{"formula": "monoclinic TiSiO4", "sg": "P21", "xc": "MACE-MPA-0 (machine-learned potential)", "remark": "without LO-TO splitting", "highest-frequency Γ mode without LO–TO splitting [cm-1]": 1066}
{"formula": "GaTe", "case": "2D sheet, +1% uniaxial strain in its plane, at right angles to a shortest lattice vector", "xc": "PBEsol+D3(BJ)", "remark": "without LO-TO splitting", "highest-frequency Γ mode without LO–TO splitting [cm-1]": 301}
{"formula": "orthorhombic SrPt3O6", "sg": "Cmmm", "xc": "MACE-MPA-0 (machine-learned potential)", "remark": "without LO-TO splitting", "highest-frequency Γ mode without LO–TO splitting [cm-1]": 593}
{"formula": "orthorhombic ordered Hg0.5Zn0.5S0.5Se0.5", "sg": "Pmm2", "xc": "Stillinger-Weber (force field)", "remark": "without LO-TO splitting", "highest-frequency Γ mode without LO–TO splitting [cm-1]": 424}
{"formula": "orthorhombic ordered W0.5Mo0.5", "sg": "Cmmm", "case": "+1.5% biaxial strain in the (010) plane", "xc": "EAM (force field)", "remark": "without LO-TO splitting", "highest-frequency Γ mode without LO–TO splitting [cm-1]": 254}
{"formula": "LaB2", "sg": "P6/mmm", "case": "+3% biaxial strain in the (11-20) plane", "xc": "PET-MAD-S 1.6 (machine-learned potential)", "remark": "without LO-TO splitting", "highest-frequency Γ mode without LO–TO splitting [cm-1]": 650}
{"formula": "tetragonal ordered PbZr0.5Ti0.5O3", "sg": "P4/mmm", "xc": "SevenNet-0 (machine-learned potential)", "remark": "without LO-TO splitting", "highest-frequency Γ mode without LO–TO splitting [cm-1]": 713}
{"formula": "hexagonal MoB2", "sg": "P63/mmc", "xc": "PET-OMAD-S (machine-learned potential)", "remark": "without LO-TO splitting", "highest-frequency Γ mode without LO–TO splitting [cm-1]": 751}